| Formula | Space group | Case | Theory | Calculated Eg (direct) [eV] | experimental value |
|---|---|---|---|---|---|
| ordered GaP0.75As0.25 | Amm2, #38 | - | PBEsol | 1.301 | - |
| lonsdaleite (C) | - | - | GW (G0W0 from PBE) | 6.640 | C (diamond): smallest direct gap 7.3 eV (E0' transition) |
| Rb2PdF6 | Fm-3m, #225 | -1% biaxial strain parallel to (001) | rev-vdW-DF2 | 2.168 | - |
| NaLaHf2O6 | P4/mmm, #123 | - | HSE06 | 5.286 | - |
| ordered Cd1.5Mg0.5SnO4 | Pm, #6 | +2% biaxial strain parallel to (100) | PBE0@PBE | 3.041 | - |
| cubic CdIn2S4 | - | - | HSE06 | 2.494 | smallest direct gap 2.62 eV (300 K, absorption) |
| BiSbS3 | C2, #5 | - | PBE | 1.596 | - |
| Ca2TiSiO6 | P4/mmm, #123 | uniaxial strain ∥ [001]: -1.5% | PBE | 2.344 | - |